AgP₁₅ [#2]
functional: r2SCAN + SOC
remark: The undoped crystal's own electrons and holes change the coefficient by 10 μV/K or more up to 10¹⁸ per cm³ at 900 K, and the second set's often at heavier doping and lower temperature too. Those values hang on the gap, and on giving electrons and holes the same relaxation time. r2SCAN usually makes a gap too narrow. HSE06 gives these bands a gap of 1.64 eV
intrinsic electron or hole concentration at 600 K: 1.9e+15 cm^-3
intrinsic electron or hole concentration at 900 K: 1.9e+17 cm^-3

SrPdP2O7 [Imma]
functional: r2SCAN + SOC
remark: The undoped crystal's own electrons and holes change the coefficient by 10 μV/K or more up to 10¹⁹ per cm³ at 900 K, and the second set's often at heavier doping and lower temperature too. Those values hang on the gap, and on giving electrons and holes the same relaxation time. r2SCAN usually makes a gap too narrow. HSE06 gives these bands a gap of 2.55 eV
intrinsic electron or hole concentration at 600 K: 1.1e+17 cm^-3
intrinsic electron or hole concentration at 900 K: 3.2e+18 cm^-3